Simulation summary

Ti₆Al₂O (space group P3̄m1); HSE06; energy of formation -0.91 eV per atom
BaSn₂Te₃ (space group P3̄m1); AM05; energy of formation -0.78 eV per atom
Ta₂Nb₃Mn (space group R3̄m); AM05 (remark: doubtful: it includes the strain energy of another functional's geometry); energy of formation 0.04 eV per atom
GaAsSiO (space group P4/nmm); GGA-PBEsol; energy of formation -0.49 eV per atom
Pb₃Ge₂Se₂Te₃ (space group Imm2); PET-MAD-S 1.6 (machine-learned potential); energy of formation -0.33 eV per atom
Ti₅Cu (space group P4/mmm); MACE-MPA-0 (machine-learned potential); energy of formation -0.02 eV per atom
SrS₂ (strontium disulfide) (space group Immm); RPA@r2SCAN; energy of formation -1.69 eV per atom
Na₂PtO₂ (space group P3̄m1); GGA-PBEsol; energy of formation -0.63 eV per atom
SbSAt (space group P2₁/m); LDA+SOC; energy of formation -0.24 eV per atom
RbNaAuBi (space group Ama2); HSE06; energy of formation -0.39 eV per atom
ScPdPtSn (space group F4̄3m); HSE06; energy of formation -1.10 eV per atom
V₃PtGeSi₃ (space group P4mm); r2SCAN+SOC (remark: doubtful: it includes the strain energy of another functional's geometry); energy of formation -0.13 eV per atom
LiBaInBi2 (space group I-4m2); HSE06 (remark: doubtful: it includes the strain energy of another functional's geometry); energy of formation -0.69 eV per atom
VMnIn (space group I4mm); r²SCAN; energy of formation 0.17 eV per atom
Cs₂SrMg₂S₄ (space group C2/m); LDA (remark: doubtful: it includes the strain energy of another functional's geometry); energy of formation -1.64 eV per atom
Be₂SeS (space group Cmmm); PET-OMAD-S (machine-learned potential); energy of formation -0.90 eV per atom